Simulation summary

SevenNet-l3i5 (machine-learned potential) predicts that LaAcCs2Se4 in P2/m has a formation enthalpy of -1.82 eV per atom.